| compound | symmetry | system | functional | result | experimental value |
|---|---|---|---|---|---|
| WS2 | - | 2D sheet, +3.2% in-plane uniaxial strain perpendicular to the shortest lattice vector | GFN1-xTB (tight binding) | softest optical mode frequency at q = 0 (negative if unstable) 297.7 1/cm | - |
| MgScGaO4 | R3m | - | SevenNet-l3i5 (machine-learned potential) | softest optical mode frequency at q = 0 (negative if unstable) 116.2 1/cm | - |
| MgZnPI | P3m1 | (0001) biaxial strain, ε = -0.8% | AM05 | softest optical mode frequency at q = 0 (negative if unstable) 59.13 1/cm | - |
| InAl2P3 | P3m1 | +1% uniaxial deformation along [1-100] | GGA-PBE | softest optical mode frequency at q = 0 (negative if unstable) 64.96 1/cm; orientationally averaged electronic relative permittivity εr,∞ 8.957; long-wavelength refractive index n∞ averaged over polarisation directions 2.993 | - |
| corundum-type In2O3 | R-3c | - | PET-MAD-S 1.6 (machine-learned potential) | softest optical mode frequency at q = 0 (negative if unstable) 131.1 1/cm | - |
| cubic SrTiO3 | Pm-3m | -1.5% uniaxial strain along [001] | GGA-PBEsol | softest optical mode frequency at q = 0 (negative if unstable) -102.9 1/cm; orientationally averaged electronic relative permittivity εr,∞ 6.342 | unstrained SrTiO3 (Pm-3m): electronic permittivity = 6.1 (from refractive index squared) |
| cubic RbPbI3 | Pm-3m | - | MACE-MPA-0+D3(BJ) (machine-learned potential) | softest optical mode frequency at q = 0 (negative if unstable) -36.74 1/cm | - |
| Co2PtNi | Cmmm | - | PET-OMat-S (machine-learned potential) | softest optical mode frequency at q = 0 (negative if unstable) 76.70 1/cm | - |
| Hg2ZnTe3 | I-4m2 | - | PET-MAD-S 1.6 (machine-learned potential) | softest optical mode frequency at q = 0 (negative if unstable) 22.47 1/cm | - |
| CsSnI2Br perovskite | P4/mmm | -1.5% uniaxial strain along [100] | PET-MAD-S 1.6 (machine-learned potential) | softest optical mode frequency at q = 0 (negative if unstable) 12.22 1/cm | - |
| CdTe | - | (001) biaxial strain, ε = +2.4% | bond-order (force field) | softest optical mode frequency at q = 0 (negative if unstable) 178.4 1/cm | - |
| wurtzite GaAs | P63mc | +3% biaxial strain in the (0001) plane | MACE-MPA-0 (machine-learned potential) | softest optical mode frequency at q = 0 (negative if unstable) 58.63 1/cm | - |
| ordered Zn0.5Hg0.5Te | R3m | ε_biax = +2% in the (0001) plane, all other strains zero | DFT-LDA | softest optical mode frequency at q = 0 (negative if unstable) 30.02 1/cm | - |
| PbFI | - | 2D sheet, strained +0.75% along both in-plane axes | vdW-DF-cx | softest optical mode frequency at q = 0 (negative if unstable) 42.96 1/cm | - |
| ZrS2 | - | 2D sheet, +4.8% in-plane uniaxial strain perpendicular to the shortest lattice vector | DFT-LDA | softest optical mode frequency at q = 0 (negative if unstable) 141.7 1/cm | - |
| Zr2Nb3N5 | P-6m2 | - | PET-OMat-S (machine-learned potential) | softest optical mode frequency at q = 0 (negative if unstable) 94.40 1/cm | - |